First-principles data

perovskite BaTiO3 with 1 Ti replaced by Y and 1 O by F in a supercell of 8 formula units, zero-stress geometry in P1, lowest-energy atomic arrangement found, axes chosen so that a_pc ≤ b_pc ≤ c_pc
functional: PBEsol on r2SCAN+rVV10 geometries
remark: not checked against measurements
avg. F Born effective charge (BEC, aa component): -1.18 e
average Born effective charge of F along the b axis: -1.33 e
mean fluorine Born dynamical charge along c: -2.48 e